Calculated properties

- reaction Ru(PhEt)(chd)* → Ru(cyclo[C(CHCH3)CHCHCHCHCH])(chd)* + H* on Ru(10-11), PhEt: ethylbenzene, chd: 1,3-cyclohexadiene: r2SCAN+rVV10//rev-vdW-DF2 (remark: the same calculation in rev-vdW-DF2 missed its lab check; an adsorbed state has a lower form, perhaps behind a barrier) forward barrier E_a,fwd, referenced to the adsorbed reactant 0.34 eV
- a-In-Zn-O (cation ratio In:Zn = 2:1), In atom (bonded to 6 O; 3.11 Å from the defect) at interstitial H (charge -1; as H on metal; nearest metals In at 1.9 Å, In at 1.9 Å, In at 2.5 Å, In at 3.1 Å and In at 3.4 Å): HSE06 on r2SCAN geometries (remark: such values missed their lab check, which had only other elements; a learned potential made the glass; the structure isn't a minimum in HSE06; usually not the lowest form at this charge; includes a lasting rearrangement of the glass) ¹¹⁵In quadrupolar coupling constant C_Q 205 MHz
- Sb-doped cubic SrTiO3 (Pm-3m) with 6.25% of the Ti sites substituted (1.0×10²¹ cm⁻³), periodic neutral impurities, r2SCAN lattice of the undoped host, spin-orbit coupling neglected: HSE06 on r2SCAN geometries (remark: not checked against measurements; forms that distort the whole host were lower) Ω_cell × rms electron–dopant matrix element M_kk′ for k and k′ 0.80 Å⁻¹ apart at 0.09 eV from the band edge 57 eV Å³
- aluminum-doped Hf0.5Zr0.5O2, antipolar orthorhombic phase (Pbca), 6.25% of cation sites doped, 1.56% of oxygen sites vacant as compensation, coherent with the (001) plane of the polar phase at +1% biaxial strain, in its own most stable orientation, one SQS supercell (Hf15Zr15Al2O63): r2SCAN+rVV10 mean Bader charge on Al atoms 2.59 e, mean Bader charge on Hf atoms 2.73 e, mean Bader charge on Zr atoms 2.68 e, mean Bader charge on O atoms -1.37 e
- three-N-backbonded Ga dangling bond plus SH near the interface between SiO2 and the polar faces of GaN, Ga-face GaN(0001)/SiO2, interface no. 1, 0.7 Å on the GaN side: HSE06 hybrid DFT (remark: one site in one model; a lower structure may be missing; the passivant also bonds to other atoms; a nearby site is lower; a lower state of another sort isn't counted; its depth differs with its charge; this method missed its lab check) trap energy E_T − E_V for the +2/0 transition, with respect to the GaN valence band 1.08 eV
- O vacancy near the GeO2/Ge(001) interface (model 2), 1.5 Å into the Ge from interface 1, total charge 0, reaction: Ge-Ge + H2O → Ge-OH + H-Ge: r2SCAN+rVV10 (remark: one path at one site in one model; not checked against measurements) relative energy of the initial state (zero: separated neutral site and H2O gas molecule) -0.70 eV, saddle-point energy relative to the neutral site and H2O at infinite separation 1.42 eV
- cubic diamond (C), Be–O defect pair (Be_C–O_C), charge -1, spin 1/2, about Cs symmetry, nucleus: Be with 1 O at 1.62 Å and 3 C at 1.64 to 1.65 Å, part of the defect, 2.75 Å from the atom with the most spin: HSE06 hybrid DFT ⁹Be hyperfine eigenvalue with the smallest magnitude 0.24 MHz, principal ⁹Be hyperfine coupling of middle magnitude 0.49 MHz, largest-magnitude principal ⁹Be hyperfine value -1.21 MHz
- PtSi (Pnma), C at a vacancy of Pt near Pt on Si's site: DFT (PBEsol) (remark: not checked against measurements; the crystal distorts easily, so it may depend on the cell; may depend on the cell's size) formation energy referenced to C substituting for Si -0.92 eV
- hydroxylated hexagonal La2O3(0001), with 10.0 OH per nm², reaction O-H* + AlMe3 → O-AlMe2* + CH4 (first ligand exchange), 1.20 nm² cell: transition-state theory on ωB97M-V//r2SCAN+rVV10 (remark: r2SCAN+rVV10 missed its lab check on barriers) log₁₀ of the first-order rate constant for reaction from the adsorbed state, in s⁻¹, at 100 °C 2.5, log₁₀ of the first-order rate constant for reaction from the adsorbed state, in s⁻¹, at 200 °C 4.6, log₁₀ of the first-order rate constant for reaction from the adsorbed state, in s⁻¹, at 300 °C 5.9, log₁₀ of the first-order rate constant for reaction from the adsorbed state, in s⁻¹, at 400 °C 6.9
- Al2 Au1 (Fm-3m), W-on-Al substitution (W_Al), Δμ_i ≤ 0 and vacancy E_f ≥ 0 as the only bounds on the rich limits, no limits from other compounds: PBEsol on r2SCAN geometries (remark: not checked against measurements) solution energy of W under Au-rich conditions, relative to bulk W 2.61 eV, solution energy of W under Al-rich conditions, relative to bulk W 3.29 eV
- wurtzite AlN (P6_3mc), S–S defect pair (S_N–S_N), charge 0, atom: S with 4 Al at 2.20 to 2.42 Å, part of the defect: HSE06 ΔSCF on r2SCAN geometries (remark: such values missed their lab check, which had only other elements) S 2p BE shift referenced to the sulfur-on-nitrogen defect with charge +1 -0.78 eV
- zinc-blende GaAs, Sb-on-Ga substitution (Sb_Ga), ground-state configuration in each charge state: HSE06 hybrid DFT relaxation volume in charge state +2 with the Fermi level at the valence band maximum 16.1 Å^3, relaxation volume in charge state +2 with the Fermi level at the conduction band minimum 53.6 Å^3, strain derivative of the defect formation energy, dE_f/dε, for biaxial tension in the (001) plane, q = +2, E_F at the VBM -83 meV/%, strain derivative of the defect formation energy under uniaxial tension along [110], charge state +2, Fermi level at the VBM -41 meV/%
- gaseous Co(CO)(NO)(PMe3)⁻, doublet, anion of: carbonyl(nitrosyl)(trimethylphosphine)cobalt: ωB97X-D3(BJ) Hirshfeld charge on Co -0.21 e, total Hirshfeld charge of the carbon monoxide ligand -0.36 e, Hirshfeld population charge on the nitrosyl ligand -0.43 e, Hirshfeld group charge on the Me3P ligand 0.01 e, spin population (Hirshfeld) of the cobalt atom -0.75, Hirshfeld fragment spin population ρ_spin of the carbonyl ligand 0.34
- a-Al2O3 (7.2 OH/nm²), surface O atom (bonded to 2 Al; 4.9 Å below the adsorbate-free surface's top heavy atom) beside reacted Zr(NEtMe)4 (turned into C12H33N4Zr (with H from the slab, on O)), at a coverage of 0.45/nm²: PBEsol ΔSCF on r2SCAN+rVV10 geometries (remark: its lab check passed, but had no case like this; one small patch, and a learned potential made the glass; the surface is metastable, as it has a lower form; other products may be lower) O 1s core-level binding energy (CLBE, from the surface's pre-adsorption vacuum level, aligned to one measured peak) 534.65 eV, oxygen 1s core-electron binding energy shift (ΔCEBE) from the same level in the substrate -1.39 eV
- Ru1 Si1 (Pm-3m), vacancy-assisted Re migration, replacing silicon, with a silicon-site vacancy as its partner: r2SCAN meta-GGA q_Bader(Re) at the transition state 0.05 e, magnetic moment of Re at the transition state 0 μB, relaxation volume ΔV_rel at the transition state 2.2 Å^3, shortest Re–Ru separation in the transition-state geometry 2.39 Å, shortest Re–Si separation in the transition-state geometry 2.45 Å
- HfO2:Y (Pca2₁, 6.25% cation-site substitution, 1.56% of O sites vacant for charge balance), (111) film, -1% biaxial strain, Hf30Y2O63 SQS cell, homogeneous polarization switching with polar and spacer layers interchanged: DFT (PBEsol) (remark: the same calculation in r2SCAN+rVV10 missed its lab check; real films switch at far lower fields) intrinsic E_c from the steepest slope of the path (forward) 14.0 MV/cm, ideal coercive field from the steepest point of the switching energy profile, backward 10.7 MV/cm